Ho2CdS4 (Fd-3m): theory against experiment

### Density
| source | value | notes |
|---|---|---|
| r2SCAN | 5.4 g/cm³ | calculated |
| r2SCAN+rVV10 | 5.47 g/cm³ | calculated |
| experiment | 5.35 g/cm³ | spinel, X-ray density |
| experiment | 5.28 g/cm³ | spinel, directly measured density |